## AgAu5 (Cmmm)
PET-MAD-S 1.6 (machine-learned potential) results
heat of formation: -0.02 eV atom⁻¹

## AlCuGa4O8 (F-43m)
HSEsol results
density of states within about 0.4 eV of the Fermi energy: 0.035 states/eV per atom

## Fe7Mn (I4/mmm)
GGA-PBEsol results
mean atomic volume: 10.8 Å3/atom

## Ga4Mg2Y (C2/c)
GGA-PBEsol results
shortest interatomic distance d_min: 2.465 Å

## Al3Au2Y3 (P31m), Cd_{Au}, 1/6 substitution
MACE-MPA-0 (machine-learned potential) results
substitutional energy: 1.32 eV

## TiFeCuAl (F-43m), (110) surface, 12.4 Å film
HSE results
theoretical band gap: 0.00 eV

## monoclinic wolframite-type CuWO4 (P2/c), (001) surface, 7.5 Å film
HSE results
remark: not the ground state
average nearest-neighbour interatomic distance: 1.806 Å
slab thickness d between the centres of the outermost atoms: 7.485 Å
shortest interatomic distance d_min: 1.702 Å

## CaINSr (R3m), neutral Sr_{Ca}, 28-atom host supercell, chemical potentials taken from the elemental phases
r²SCAN results
E_f: 0.16 eV

## filled skutterudite LaRu4As12 (Im-3), Pb substituting for As, 1 in 24
MS-PBEl results
remark: doubtful: it includes the strain energy of another functional's geometry
substitutional energy: 1.83 eV

## Mg3ZrPt2 (Pmc21), (110) surface, 11.2 Å film
r2SCAN+SOC results
density of states within about 0.2 eV of the Fermi energy: 0.555 states/eV per atom

## CHfTeZr (P-3m1)
MACE-MPA-0 (machine-learned potential) results
remark: without LO-TO splitting
highest-frequency Γ mode without LO–TO splitting: 430 1/cm

## Ga2Al3N3P2 (R3m), Ge substituting for Al (next to 1 N), 1 in 12
MS1 results
density of states within about 0.4 eV of the Fermi energy: 0.090 states/eV per atom

## CaNi4Si6 (001) (I-42m), 4.2-Å-thick slab
PBEsol+DMFT results
maximum dynamically screened moment of a d shell in the paramagnetic state: 0.039 Bohr magnetons
maximum short-time (τ = 0) d-shell moment: 0.948 Bohr magnetons
quasiparticle mass renormalization: 1.113

## ordered Sn0.75Ge0.25Se (Cmc21)
evGW0@PBEsol results
theoretical band gap: 0.99 eV

## Se5Sn (C2/m), two-dimensional structure, 1L
HSE12s results
theoretical band gap: 1.12 eV

## AlTe4Zn2 (P-42m), Mn_{Zn}, 1/8 substitution
DFT-LDA results
substitutional energy: 0.71 eV

## B3Os2 (P63/mmc)
optB88-vdW results
density of states within about 0.4 eV of the Fermi energy: 0.186 states/eV per atom

## CoHfRhSc (110) (F-43m), 6.7-Å-thick slab
HISS results
remark: doubtful
density of states within about 0.2 eV of the Fermi energy: 0.424 states/eV per atom

## Cd4Se2Te5Zn3 (R3m), neutral V_{Zn} (site 1 of 3), 42-atom host supercell, chemical potentials taken from the elemental phases
GGA-PBEsol results
E_f: 2.21 eV

## ordered In0.75Ga0.25As (11-20) (P3m1), 6.3-Å-thick slab
rev-vdW-DF2 results
remark: doubtful: it includes the strain energy of another functional's geometry
E_surf: 0.54 J/m2

## Hf3PtSe8 (C2/m), neutral H interstitial, 36-atom cell, from the pure elements
MACE-MPA-0+D3(BJ) (machine-learned potential) results
E_f: 0.36 eV

## CdHgZnS3 (P21), Ag substituting for Hg, 1 in 6
SG4 results
remark: doubtful: it includes the strain energy of another functional's geometry
substitutional energy: 1.00 eV

## O8Sr6Ti (Fm-3m)
SevenNet-l3i5+D3(BJ) (machine-learned potential) results
heat of formation: -2.91 eV atom⁻¹

## Bi3Cs3S3SeTe2 (Cm)
GGA-PBEsol results
CBM effective mass: 0.17 m0

## Co2Si2Y (100) (I4/mmm), 7.7-Å-thick slab
r²SCAN results
average nearest-neighbour interatomic distance: 2.360 Å
slab thickness d between the centres of the outermost atoms: 6.037 Å
shortest interatomic distance d_min: 2.195 Å

## CaGa2O6Sn (R-3)
GGA-PBEsol results
average electronic part of the relative permittivity: 3.623
static refractive index n(0) averaged over directions: 1.903
birefringence (ne − no): -0.214

## Ba2GaMg4Sn3 (P-4m2), neutral V_{Mg} (site 2 of 3), 30-atom host supercell, chemical potentials taken from the elemental phases
r²SCAN results
remark: doubtful: the cell's symmetry or starting geometry may have kept it from a lower structure
E_f: 2.07 eV

## ordered Hf0.75Ti0.25Bi (Pmmn)
rVV10 results
density of states within about 0.4 eV of the Fermi energy: 0.915 states/eV per atom

## HfNiAuAl (P-3m1), Sc substituting for Hf, 1 in 8
HSE results
substitutional energy: -0.52 eV

## Bi2GaIn3Sb2 (C2)
v2-sregTM results
density of states within about 0.4 eV of the Fermi energy: 0.064 states/eV per atom

## CoPt2Cu4 (P1)
GGA-PBEsol results
density of states within about 0.4 eV of the Fermi energy: 0.759 states/eV per atom
degree of spin polarisation around EF: -50.82 %
largest local magnetic moment (spin contribution): 1.700 Bohr magnetons
formation energy referenced to the R3 phases of Pt3Cu4 and Co3Cu4: -14.86 meV atom⁻¹

## CaCuO2 (Cmmm), neutral V_{Ca}, 32-atom supercell
r2SCAN+D4 results
density of states within about 0.4 eV of the Fermi energy: 0.533 states/eV per atom